1. orthorhombic CsPbBr3, -0.8% uniaxial strain along [010]: r2SCAN computed direct band gap 3.414 eV
2. Ge7 Si3 Sn2 (P3m1), +3% shear strain between [1-100] and [11-20]: HSE06 computed direct band gap 0.163 eV
3. Cd4 Se1 Te5 Zn2 (P3m1), +1.5% biaxial strain in the (0001) plane: r2SCAN50 computed direct band gap 3.643 eV
4. pseudobrookite-type MgTi2O5: DD-RSH-CAM+SOC computed direct band gap 6.033 eV; vs experiment: band gap 3.4 eV (pseudobrookite)
5. O2 Ti1 (C2/m), on the lattice of ZrO2: vdW-DF-C09 computed direct band gap 2.068 eV; vs experiment: unstrained O2 Ti1 (anatase, I41/amd): smallest direct gap 3.5 eV
6. SrIn2PbCl6 (R3), on the lattice of CaIn2PbCl6: DD-r2SCANH computed direct band gap 5.033 eV
7. Hf1 Mg1 O6 Sc1 Y1 (R3), -3.6% biaxial strain in the (0001) plane, other dimensions held: HSE06 computed direct band gap 6.526 eV
8. K1 Mg4 Sb3 (R-3m): WC computed direct band gap 0.642 eV
9. SrCaO2 (I41/amd), +1.5% uniaxial strain along [110]: WC computed direct band gap 3.327 eV
10. Ba2 La1 O6 Ta1 (R-3), +1.2% biaxial strain in the (10-10) plane: r2SCAN computed direct band gap 4.226 eV
11. RbHBrI (Pm): PBEsol computed direct band gap 3.876 eV
12. K2LiSb (R3m): HSEsol computed direct band gap 1.183 eV, reciprocal of the direction-averaged inverse hole effective mass 0.422 m₀